Calculated properties

With HSE06, we obtain for an interstitial O2 molecule in amorphous InGaZnO4 of low density (5.53 g/cm³) (at a site beside a void where it rests at charge 0 as a triplet O2 molecule, with O bonded to no metal, and O bonded to no metal) (remark: a learned potential made the glass; not checked against measurements, and a related check on crystals missed; one site in one model; includes a lasting rearrangement of the glass) a (0/2-) transition level below the conduction band of 0.47 eV and a (-/2-) double acceptor level below the conduction band of 0.44 eV.